Relaxed structures from a DFT study of Zn on Al's site at the Al core of the 90° Shockley partial in AlAs (F-43m)

They can include metastable forms and reference structures, such as a clean host or a free molecule. Learned potentials proposed many of the starting structures, and made any amorphous part.

The defect in the dipole's cell (Al287As288Zn, charge -1), relaxed in r2SCAN:
576
Lattice="19.6482 -19.728 0.0167 22.0094 19.728 -0.0284 0 0 16.0645" pbc="T T T"
Al 18.003 -12.736 0.008
As 10.99 -10.274 0.015
As 17.979 -10.271 0.01
As 24.903 -10.25 0.006
Al 20.302 -9.447 0.013
Al 27.211 -9.437 0.006
As 20.344 -6.985 0.019
As 27.231 -6.989 0.018
Al 22.667 -6.154 0.02
Al 29.544 -6.198 0.036
Al 8.611 -6.149 0.013
Al 15.715 -6.147 0.007
As 8.527 -3.689 0.015
As 15.843 -3.686 0.004
As 22.799 -3.693 0.024
As 29.603 -3.74 0.032
Al 3.828 -2.87 0.003
Al 18.208 -2.867 0.02
Al 25.131 -2.859 0.026
As 3.512 -0.411 0.015
As 18.554 -0.422 0.006
Al 20.891 0.419 0.017
As 7.655 2.905 -0.001
As 21.188 2.872 0.015
As 14.408 3.03 0.01
Al 23.525 3.705 0.019
Al 16.692 3.767 0.024
As 30.647 6.122 0.014
As 16.758 6.207 0.022
As 23.634 6.167 0.012
Al 12.168 7.018 0.006
Al 19.055 7.01 0.014
Al 25.968 6.977 0.015
Al 32.988 6.96 -0.006
As 25.999 9.445 0.002
As 12.154 9.451 0.011
As 19.07 9.461 0.009
Al 14.471 10.209 0.019
Al 21.371 10.288 0
Al 28.326 10.265 0.006
As 14.45 12.639 0.035
As 21.329 12.749 -0.012
As 28.299 12.735 -0.011
Al 16.727 13.49 -0.018
Al 23.635 13.57 -0.015
Al 7.999 0.454 0.073
Al 30.635 3.638 0.061
Al 31.931 -3.026 0.166
Al 13.962 0.635 0.293
As 32.484 -0.619 0.554
Al 11.667 0.622 1.468
As 34.782 -0.624 1.69
As 12.271 -3.6 1.888
As 22.014 19.31 1.948
As 16.976 -16.851 2.001
Al 19.285 -16.019 2.006
As 19.176 -13.56 2.011
As 26.068 -13.509 1.999
Al 14.471 -12.772 2.014
Al 21.485 -12.732 2.012
As 14.476 -10.284 2.012
As 21.457 -10.273 2.017
As 28.333 -10.246 2.018
Al 30.646 -9.485 2.032
Al 9.829 -9.418 2.03
Al 16.811 -9.449 2.02
Al 23.765 -9.436 2.02
As 30.633 -7.058 2.043
As 16.856 -6.977 2.028
As 23.801 -6.981 2.025
As 9.844 -6.921 2.019
Al 19.197 -6.157 2.028
Al 26.112 -6.152 2.028
Al 12.197 -6.082 1.965
As 5.038 -3.676 2.02
As 19.334 -3.693 2.037
As 26.224 -3.698 2.034
Al 35.142 -3.049 1.982
Al 21.684 -2.857 2.034
Al 7.361 -2.8 2.048
Al 14.708 -2.822 2.004
As 22.037 -0.408 2.02
As 28.854 -0.442 2.027
Al 4.65 0.431 2.039
Al 24.419 0.414 2.006
Al 39.32 0.421 1.962
As 4.232 2.875 1.994
As 17.77 2.869 2.027
As 24.697 2.872 2.014
As 10.976 2.954 1.964
Al 34.173 3.563 1.999
Al 20.073 3.705 2.029
Al 27.073 3.656 2.033
Al 6.487 3.775 1.975
Al 13.244 3.814 1.998
As 27.143 6.136 2.015
As 34.15 6.071 1.99
As 13.301 6.246 2.026
As 20.18 6.166 2.021
Al 29.489 6.944 2.042
Al 8.71 7.05 1.986
Al 15.612 6.999 2.029
Al 22.491 6.997 2.02
As 15.616 9.438 2.036
As 29.515 9.437 2.013
As 22.523 9.461 2.009
Al 17.91 10.264 2.017
Al 24.841 10.285 2.007
As 17.868 12.716 2.009
As 24.812 12.752 1.996
Al 20.156 13.556 1.995
Al 27.133 13.584 1.999
As 20.041 16.013 1.976
Al 22.325 16.852 1.971
Al 32.949 -6.343 2.074
Al 28.547 -2.893 2.057
As 15.266 -0.424 2.084
Al 17.541 0.409 2.054
As 31.75 2.798 2.087
As 32.919 -3.946 2.157
As 7.021 -0.345 2.152
Al 31.145 0.39 2.309
As 11.822 -0.402 3.738
Al 11.204 -2.771 3.944
As 38.098 -0.417 3.906
Al 35.626 0.341 3.874
As 20.443 -16.849 4.014
Al 22.738 -16.012 4.018
As 15.668 -13.588 4.016
As 22.635 -13.556 4.021
Al 17.992 -12.751 4.018
Al 24.929 -12.715 4.021
As 10.993 -10.294 4.028
As 17.978 -10.283 4.022
As 24.898 -10.264 4.027
Al 20.302 -9.453 4.025
Al 13.315 -9.419 4.016
Al 27.199 -9.436 4.027
As 20.348 -6.991 4.03
As 27.214 -6.996 4.038
As 13.34 -6.926 4.004
Al 22.67 -6.152 4.034
Al 29.522 -6.208 4.049
Al 15.697 -6.129 4.036
Al 8.684 -6.023 4.026
As 36.273 -3.757 4.032
As 22.807 -3.695 4.037
As 8.717 -3.5 4.027
Al 3.788 -2.878 4.011
Al 18.186 -2.855 4.042
As 3.438 -0.424 3.985
As 25.486 -0.412 4.043
Al 1.116 0.423 3.979
Al 20.91 0.417 4.048
As 35.421 2.812 3.986
As 14.33 2.867 3.985
As 21.209 2.872 4.03
As 7.57 3.022 3.996
Al 16.63 3.69 4.025
Al 23.545 3.701 4.026
Al 37.759 3.666 3.974
Al 9.865 3.816 3.973
As 16.726 6.148 4.032
As 23.65 6.17 4.02
As 9.858 6.255 3.978
Al 32.987 6.935 4.01
Al 12.159 7.038 4.024
Al 19.029 6.975 4.026
Al 25.983 6.99 4.018
As 19.054 9.432 4.02
As 12.151 9.47 4.029
As 26.023 9.467 4.01
Al 21.356 10.269 4.015
Al 28.355 10.305 4.014
As 21.314 12.729 4.003
As 28.362 12.797 3.999
Al 16.713 13.52 4.021
Al 23.618 13.555 3.998
As 23.497 16.014 3.982
Al 18.868 16.868 3.971
As 29.558 -3.779 4.074
As 15.801 -3.661 4.054
Al 31.838 -2.959 4.133
Al 25.138 -2.855 4.054
As 32.275 -0.619 4.111
As 18.565 -0.413 4.102
Al 14.111 0.395 4.071
As 28.215 2.827 4.06
Al 30.618 3.59 4.125
As 30.649 6.088 4.065
Al 14.468 10.224 4.051
As 14.445 12.652 4.077
Al 27.874 0.355 4.155
Al 8.06 0.622 4.238
Al 10.368 0.618 5.386
Al 39.281 0.409 5.918
As 10.983 2.948 5.947
As 16.95 -16.859 6.014
Al 19.266 -16.027 6.019
As 19.166 -13.565 6.029
As 26.066 -13.51 6.04
Al 14.494 -12.75 6.025
Al 21.477 -12.736 6.03
As 14.485 -10.271 6.021
As 21.451 -10.276 6.036
As 28.34 -10.248 6.03
Al 30.65 -9.464 6.048
Al 9.828 -9.425 6.032
Al 16.819 -9.45 6.03
Al 23.759 -9.437 6.035
As 16.863 -6.984 6.033
As 23.796 -6.983 6.044
As 9.842 -6.927 6.028
Al 19.2 -6.163 6.038
Al 26.108 -6.152 6.047
Al 12.188 -6.076 6.028
As 5.008 -3.711 6.007
As 19.331 -3.705 6.041
As 12.247 -3.585 6.036
Al 21.674 -2.868 6.04
Al 35.13 -2.907 6.037
Al 7.317 -2.82 6.006
As 34.884 -0.456 6.027
As 6.738 -0.418 6.038
Al 4.471 0.421 6.023
Al 24.338 0.422 6.033
As 4.218 2.881 6.013
As 17.745 2.861 6.037
As 24.674 2.877 6.041
Al 34.233 3.628 6.031
Al 13.273 3.737 5.996
Al 20.063 3.689 6.033
Al 27.039 3.691 6.044
Al 6.483 3.773 6.016
As 34.184 6.115 6.016
As 13.293 6.187 6.014
As 20.173 6.153 6.032
As 27.128 6.162 6.034
Al 8.714 7.042 5.989
Al 15.598 6.978 6.039
Al 22.488 6.983 6.026
As 22.518 9.447 6.02
As 29.51 9.446 6.026
Al 17.908 10.245 6.027
Al 24.836 10.268 6.016
As 17.872 12.693 6.016
As 24.8 12.732 6.003
Al 20.152 13.556 6.006
Al 27.118 13.558 5.998
As 20.033 16.016 5.982
Al 22.317 16.854 5.984
As 21.997 19.314 5.952
As 30.644 -7.033 6.057
Al 32.945 -6.256 6.096
As 32.909 -3.83 6.147
As 26.225 -3.706 6.061
Al 14.661 -2.799 6.079
Al 28.523 -2.804 6.066
As 29.108 -0.453 6.088
As 22.005 -0.419 6.054
Al 17.373 0.415 6.099
As 31.903 2.757 6.134
Al 29.476 6.959 6.051
As 15.611 9.421 6.053
As 14.989 -0.354 6.218
Al 32.463 0.317 6.289
As 10.211 -0.408 7.672
Al 10.838 -2.792 7.942
Al 27.781 0.368 7.912
Al 36.015 0.405 7.942
Al 9.886 3.804 7.941
As 20.436 -16.853 8.03
Al 22.73 -16.016 8.03
As 15.68 -13.559 8.038
As 22.635 -13.557 8.039
Al 18.002 -12.735 8.039
Al 24.924 -12.698 8.038
As 10.985 -10.29 8.044
As 17.977 -10.272 8.043
As 24.901 -10.251 8.045
Al 13.316 -9.441 8.032
Al 20.299 -9.449 8.044
Al 27.209 -9.439 8.04
As 13.359 -6.96 8.019
Al 15.71 -6.154 8.044
Al 22.658 -6.157 8.049
Al 8.61 -6.149 8.034
As 36.288 -3.796 8.013
As 8.521 -3.687 8.021
Al 3.804 -2.883 8.018
Al 25.098 -2.856 8.042
As 3.418 -0.432 8.047
As 25.415 -0.411 8.05
As 38.316 -0.435 7.997
Al 1.085 0.417 8.017
Al 7.933 0.423 7.965
Al 20.867 0.416 8.049
As 28.188 2.831 8.045
As 35.478 2.834 8.036
As 7.64 2.887 7.988
As 21.183 2.868 8.05
As 14.402 3.008 8.03
Al 23.521 3.701 8.044
Al 37.791 3.705 8.01
Al 16.688 3.753 8.045
As 9.855 6.238 7.988
As 16.753 6.194 8.047
As 23.631 6.164 8.041
Al 32.975 6.939 8.019
Al 12.165 7.007 8.016
Al 19.051 6.999 8.04
Al 25.964 6.978 8.041
As 12.155 9.442 8.025
As 25.996 9.445 8.03
As 19.066 9.45 8.037
Al 21.366 10.277 8.027
Al 28.326 10.26 8.033
As 21.321 12.737 8.014
As 28.298 12.73 8.014
Al 16.723 13.492 8.024
Al 23.626 13.557 8.01
As 23.508 16.017 7.992
Al 18.889 16.828 8.005
As 20.337 -6.989 8.051
As 27.228 -6.993 8.052
Al 29.537 -6.196 8.064
As 15.836 -3.694 8.05
As 22.776 -3.701 8.056
As 29.588 -3.75 8.068
Al 18.2 -2.875 8.054
As 18.533 -0.429 8.074
Al 30.594 3.572 8.09
As 30.641 6.077 8.053
Al 14.46 10.233 8.057
As 14.432 12.673 8.087
Al 31.9 -3.023 8.218
Al 13.951 0.613 8.3
As 32.412 -0.614 8.684
Al 11.61 0.643 9.378
As 34.727 -0.613 9.759
As 12.235 -3.564 9.918
As 10.987 2.974 9.932
As 16.988 -16.844 10.036
Al 19.293 -16.013 10.042
As 19.177 -13.556 10.045
As 26.077 -13.534 10.032
Al 14.468 -12.772 10.046
Al 21.485 -12.732 10.046
As 14.471 -10.286 10.046
As 21.453 -10.275 10.05
As 28.34 -10.272 10.043
Al 30.656 -9.51 10.05
As 9.84 -6.926 10.041
Al 12.184 -6.061 9.995
As 5.013 -3.7 10.039
Al 35.144 -3.033 10.024
Al 14.68 -2.826 10.04
As 28.759 -0.457 9.993
As 6.944 -0.423 10.036
Al 4.566 0.425 10.027
Al 24.29 0.433 10.038
Al 39.366 0.433 10.005
As 4.242 2.875 10.021
Al 34.182 3.571 10.032
Al 6.509 3.75 9.97
Al 13.254 3.827 10.008
As 34.14 6.074 10.025
As 13.298 6.255 10.045
Al 8.723 7.021 10.003
Al 22.483 6.989 10.048
As 29.512 9.432 10.041
As 22.517 9.453 10.038
Al 17.914 10.254 10.047
Al 24.834 10.275 10.036
As 17.875 12.704 10.039
As 24.802 12.741 10.023
Al 20.162 13.544 10.028
Al 27.122 13.562 10.022
As 20.054 16.001 10.01
Al 22.335 16.844 10.006
As 22.035 19.303 10.017
Al 16.807 -9.453 10.053
Al 9.826 -9.423 10.054
Al 23.76 -9.443 10.054
As 30.643 -7.084 10.054
As 16.85 -6.983 10.064
As 23.788 -6.99 10.056
Al 32.937 -6.301 10.138
Al 19.189 -6.164 10.061
Al 26.099 -6.17 10.054
As 19.314 -3.703 10.075
As 26.185 -3.715 10.053
Al 7.344 -2.883 10.06
Al 21.656 -2.865 10.063
Al 28.496 -2.916 10.06
As 21.95 -0.413 10.074
Al 17.471 0.405 10.111
As 17.746 2.86 10.061
As 24.667 2.88 10.058
Al 20.057 3.694 10.061
Al 27.043 3.678 10.051
As 20.171 6.155 10.051
As 27.128 6.151 10.053
Al 29.482 6.938 10.063
Al 15.612 6.997 10.053
As 15.617 9.436 10.06
As 15.165 -0.417 10.163
As 31.746 2.762 10.151
As 32.891 -3.873 10.254
Al 31.02 0.385 10.43
As 11.457 -0.314 11.738
As 38.14 -0.422 11.932
Al 35.747 0.407 11.856
As 20.459 -16.85 12.048
Al 22.752 -16.016 12.05
As 15.677 -13.569 12.048
Al 13.311 -9.41 12.045
As 13.332 -6.915 12.03
As 36.291 -3.771 12.05
As 8.697 -3.545 12.043
Al 3.803 -2.889 12.046
Al 11.146 -2.744 11.973
As 3.484 -0.428 12.043
Al 1.153 0.426 12.032
Al 27.687 0.405 11.979
As 14.284 2.878 12.022
As 35.456 2.853 12.014
As 7.645 3.02 12.025
Al 37.793 3.694 12.005
Al 9.967 3.788 11.991
As 9.864 6.227 12.01
Al 32.983 6.948 12.039
As 26.015 9.469 12.045
Al 21.358 10.263 12.048
Al 28.348 10.299 12.042
As 21.322 12.724 12.035
As 28.35 12.788 12.028
Al 16.726 13.504 12.049
Al 23.625 13.55 12.031
As 23.511 16.012 12.017
Al 18.887 16.852 12
As 22.636 -13.564 12.054
Al 18.001 -12.742 12.051
Al 24.932 -12.738 12.051
As 10.988 -10.285 12.059
As 17.979 -10.279 12.056
As 24.89 -10.29 12.058
Al 20.3 -9.455 12.058
Al 27.192 -9.483 12.054
As 20.341 -6.996 12.063
As 27.184 -7.049 12.062
Al 29.502 -6.33 12.063
Al 22.659 -6.161 12.062
Al 8.675 -6.059 12.052
Al 15.692 -6.127 12.07
As 29.48 -3.917 12.05
As 15.784 -3.659 12.089
As 22.779 -3.704 12.066
Al 18.17 -2.86 12.081
Al 25.099 -2.874 12.059
As 18.519 -0.414 12.149
As 25.372 -0.418 12.054
Al 13.895 0.419 12.092
Al 20.864 0.42 12.105
Al 7.679 0.631 12.052
As 28.198 2.837 12.08
As 21.188 2.872 12.07
Al 16.603 3.678 12.058
Al 23.521 3.71 12.062
As 16.717 6.138 12.06
As 30.641 6.1 12.096
As 23.638 6.175 12.057
Al 12.164 7.032 12.054
Al 19.024 6.965 12.057
Al 25.97 6.995 12.054
As 19.056 9.423 12.051
As 12.15 9.462 12.059
Al 14.471 10.21 12.075
As 14.455 12.64 12.102
Al 30.615 3.61 12.152
Al 31.7 -3.049 12.254
As 31.172 -0.631 12.76
As 28.893 -0.611 13.852
As 34.843 -0.482 13.888
Zn 10.91 0.646 13.873
As 16.966 -16.852 14.044
As 14.49 -10.256 14.049
As 5.026 -3.699 14.049
Al 7.357 -2.873 14.038
Al 35.13 -2.945 14.037
Al 4.577 0.43 14.048
Al 39.309 0.42 13.955
As 4.251 2.88 14.041
As 10.999 3.023 14.036
As 34.195 6.154 14.044
Al 8.73 7.023 14.031
As 17.886 12.693 14.046
As 24.807 12.741 14.041
Al 20.166 13.556 14.038
Al 27.128 13.562 14.037
As 20.052 16.018 14.012
Al 22.336 16.856 14.019
As 22.024 19.315 13.991
Al 19.282 -16.025 14.053
As 19.168 -13.565 14.061
As 26.082 -13.528 14.067
Al 14.509 -12.73 14.057
Al 21.479 -12.741 14.064
As 21.446 -10.283 14.067
As 28.343 -10.266 14.063
Al 23.753 -9.453 14.063
Al 30.654 -9.487 14.088
Al 9.827 -9.42 14.068
Al 16.824 -9.443 14.063
As 30.642 -7.055 14.094
As 16.867 -6.98 14.063
As 23.777 -7.001 14.072
As 9.838 -6.925 14.064
Al 32.95 -6.302 14.118
Al 19.203 -6.162 14.071
Al 26.089 -6.201 14.073
Al 12.182 -6.065 14.054
As 26.157 -3.753 14.075
As 19.335 -3.705 14.073
As 12.224 -3.569 14.055
Al 28.474 -3.031 14.055
Al 21.677 -2.867 14.08
Al 14.638 -2.791 14.111
As 6.942 -0.41 14.086
As 22.012 -0.418 14.089
Al 17.312 0.423 14.127
Al 24.339 0.437 14.079
As 17.724 2.864 14.072
As 24.667 2.887 14.073
Al 20.047 3.691 14.072
Al 27.027 3.696 14.067
Al 34.273 3.684 14.059
Al 6.517 3.756 14.082
Al 13.286 3.789 14.052
As 13.302 6.227 14.058
As 20.167 6.155 14.069
As 27.126 6.164 14.066
Al 15.613 6.984 14.071
Al 22.482 6.987 14.065
Al 29.47 6.977 14.08
As 15.624 9.42 14.076
As 22.519 9.452 14.058
As 29.506 9.458 14.057
Al 17.919 10.246 14.058
Al 24.837 10.274 14.054
As 32.916 -3.87 14.171
As 14.892 -0.332 14.218
As 31.942 2.828 14.161
Al 32.614 0.437 14.401
As 10.242 -0.454 15.892
Al 35.96 0.383 15.876
As 13.363 -6.955 16.041
As 36.29 -3.794 16.026
Al 10.856 -2.828 16.012
As 25.555 -0.413 16.021
As 38.277 -0.434 15.989
Al 1.14 0.42 16.044
Al 27.95 0.413 16.022
As 35.473 2.824 16.049
As 28.239 2.86 16.047
Al 37.792 3.697 16.038
Al 9.904 3.827 16.042
As 9.857 6.256 16.05
As 23.526 16.033 16.032
Al 18.89 16.832 16.023
As 20.448 -16.854 16.06
Al 22.743 -16.02 16.069
As 15.68 -13.563 16.068
As 22.64 -13.561 16.068
Al 24.928 -12.697 16.065
Al 13.323 -9.433 16.063
